With PET-OMat-S (machine-learned potential), we obtain for ZrNi2As2 (P-3m1) a compression modulus of 134 GPa.

Calculations on ZnSr2Mg (#225) with HISS yield a compression modulus of 21 GPa.

With SevenNet-l3i5 (machine-learned potential), we obtain for TaBi2NaO6 (#146) a compression modulus of 62 GPa.

Calculations on Ti5Pt (Cmmm) with GGA-PBEsol yield a compression modulus of 142 GPa.

Calculations on Rb2NaLiTe2 (P-4m2) with GGA-PBEsol yield a compression modulus of 19 GPa.

With GGA-PBEsol, we obtain for Na2MnSnSTe3 (Cm) a compression modulus of 23 GPa.

With PET-OMAD-S (machine-learned potential), we obtain for Bi2Be2LiNa (#164) a compression modulus of 32 GPa.

With r2SCAN meta-GGA, we obtain for chalcopyrite copper gallium sulfide a compression modulus of 86 GPa. As measured, it has a bulk modulus of 96 GPa (gallite, isothermal, static compression).

With GGA-PBEsol, we obtain for SrBa3Si2S8 (#5) a compression modulus of 35 GPa.

With GGA-PBEsol, we obtain for SnCdCs2I6 (#225) a compression modulus of 21 GPa.

With SevenNet-l3i5 (machine-learned potential), we obtain for BeAg2TiSe4 (I-42m) a compression modulus of 52 GPa.

With MACE-MPA-0 (machine-learned potential), we obtain for Ag2NiLa3 (#123) a compression modulus of 49 GPa.

With GGA-PBEsol, we obtain for HfCu (Pmma) a compression modulus of 138 GPa.

With PET-OMAD-S (machine-learned potential), we obtain for PdPt6Mg (#225) a compression modulus of 235 GPa.

Calculations on MoNiAu2 (P4mm) with PET-OMat-S (machine-learned potential) yield a compression modulus of 165 GPa.

With PET-MAD-S 1.6 (machine-learned potential), we obtain for PbCdSTe (R3m) a compression modulus of 23 GPa.

With PET-MAD-S 1.6 (machine-learned potential), we obtain for In2Pd4Mg3 (#164) a compression modulus of 94 GPa.

Calculations on WRbCs2O3F3 (#146) with PET-OMat-S (machine-learned potential) yield a compression modulus of 30 GPa.

Calculations on Al8Nb3Y (#160) with GGA-PBEsol yield a compression modulus of 123 GPa.

Calculations on NbW4Ta3 (#25) with PET-OMAD-S (machine-learned potential) yield a compression modulus of 235 GPa.

With HSE06+D3(BJ), we obtain for PtSnS2Te2 (#10) a compression modulus of 46 GPa.

Calculations on Ag2Au3PtPd4La2 (#6) with GGA-PBEsol yield a compression modulus of 139 GPa.

Calculations on lutetium niobate (#216) with BEEF-vdW yield a compression modulus of 67 GPa.

With HSE06 hybrid DFT, we obtain for InCoSb (#216) a compression modulus of 102 GPa.